Crystal & Case & Theory & Remark & log10(R_Si$_3$N$_4$/R_SiO$_2$) for uptake at 150 °C & log10(R_Si$_3$N$_4$/R_SiO$_2$) for uptake at 250 °C \\
\hline
amorphous Si3N4 with 4.3 NH2 and 4.3 NH per nm² versus amorphous SiO2 with 4.1 OH per nm² & initial uptake of HfCl4 after the inhibitor (dimethylamino)trimethylsilane (100 Pa; a layer with a one-molecule gap in each cell wherever it stays), precursor at 10 Pa & transition-state theory on rev-vdW-DF2//r²SCAN+rVV10 (no better than guessing on published processes) & this method missed its lab check on sticking probabilities; first steps on ideal surfaces, not a film's selectivity; one patch of a glass that a learned potential made; the slab has a lower form; this approach missed its lab check on selectivity; uptake on Si3N4 may be too high; uptake on SiO2 may be too high & 3.1 & 3.4 \\